DFT results

With r2SCAN + SOC, we obtain for C18H4Cl4N4S4 (space group P-1) a r2SCAN gap with the coupling of 1.26 eV.
Calculations on IrK3O3 (space group P6_3/mmc) with r2SCAN + SOC yield a r2SCAN gap with the coupling of 1.26 eV.
Calculations on HfInAgS4 (space group Imma) with r2SCAN + SOC yield a r2SCAN gap with the coupling of 0.99 eV.
Calculations on AgMgIrF6 (space group P-31c) with r2SCAN + SOC yield a r2SCAN gap with the coupling of 2.22 eV.
With r2SCAN + SOC, we obtain for Cs2CdF4 (space group I4/mmm) a r2SCAN gap with the coupling of 4.88 eV.
Calculations on C35H27N3O2 (space group C2) with r2SCAN + SOC yield a r2SCAN gap with the coupling of 3.40 eV.
Calculations on CaSr5O6 (space group C2/m) with r2SCAN + SOC yield a r2SCAN gap with the coupling of 3.81 eV.
With r2SCAN + SOC, we obtain for InTlRb2Se4 (space group I-4) a r2SCAN gap with the coupling of 1.21 eV.
Calculations on C9H7N5 (space group P-1) with r2SCAN + SOC yield a r2SCAN gap with the coupling of 3.88 eV.
With r2SCAN + SOC, we obtain for PbTl2I4 (space group C2/m) a r2SCAN gap with the coupling of 1.55 eV.
Calculations on C9H13N5O5 (space group P2_1) with r2SCAN + SOC yield a r2SCAN gap with the coupling of 2.33 eV.
Calculations on CsLiSrBr4 (space group P21/m) with r2SCAN + SOC yield a r2SCAN gap with the coupling of 4.89 eV.
Calculations on Hf2ON2 (space group C2/m) with r2SCAN + SOC yield a r2SCAN gap with the coupling of 2.39 eV.
Calculations on Tl2Na3I5 (space group R-3m) with r2SCAN + SOC yield a r2SCAN gap with the coupling of 2.81 eV.
With r2SCAN + SOC, we obtain for AlBiO3 (space group P2_1/c) a r2SCAN gap with the coupling of 3.17 eV.
Calculations on ScNa3Cl6 (space group P2_1/c) with r2SCAN + SOC yield a r2SCAN gap with the coupling of 4.46 eV.
Calculations on SnLiNaO3 (space group C2/m) with r2SCAN + SOC yield a r2SCAN gap with the coupling of 3.80 eV.
With r2SCAN + SOC, we obtain for Ba5Bi5O13 (space group C2) a r2SCAN gap with the coupling of 0.56 eV.
With r2SCAN + SOC, we obtain for C6H20N4Si (space group P-1) a r2SCAN gap with the coupling of 4.19 eV.
Calculations on KAgCdSe2 (space group Cmme) with r2SCAN + SOC yield a r2SCAN gap with the coupling of 1.77 eV.
Calculations on Pd2CsTe3 (space group P-3m1) with r2SCAN + SOC yield a r2SCAN gap with the coupling of 0.53 eV.
With r2SCAN + SOC, we obtain for Hg4SiSe6 (space group Cc) a r2SCAN gap with the coupling of 0.28 eV.
Calculations on Mg2SiSe4 (space group Pnma) with r2SCAN + SOC yield a r2SCAN gap with the coupling of 2.62 eV.
With r2SCAN + SOC, we obtain for CsTiSe2S (space group P-1) a r2SCAN gap with the coupling of 1.04 eV.
With r2SCAN + SOC, we obtain for Na2SrBr2Cl2 (space group C2/m) a r2SCAN gap with the coupling of 4.79 eV.
With r2SCAN + SOC, we obtain for Cu3NaTe2 (space group R-3m) a r2SCAN gap with the coupling of 0.40 eV.
Calculations on CdBiKCl6 (space group P-31c) with r2SCAN + SOC yield a r2SCAN gap with the coupling of 3.42 eV.
Calculations on Li2MoO6Te (space group P2_1/c) with r2SCAN + SOC yield a r2SCAN gap with the coupling of 3.34 eV.
Calculations on WFeSi (space group F-43m) with r2SCAN + SOC yield a r2SCAN gap with the coupling of 0.18 eV.
With r2SCAN + SOC, we obtain for K2CeSi3O9 (space group P63/m) a r2SCAN gap with the coupling of 2.31 eV.
Calculations on Cs3YP2O8 (space group P2_1) with r2SCAN + SOC yield a r2SCAN gap with the coupling of 5.28 eV.
With r2SCAN + SOC, we obtain for C20H14ClN (space group P-1) a r2SCAN gap with the coupling of 3.08 eV.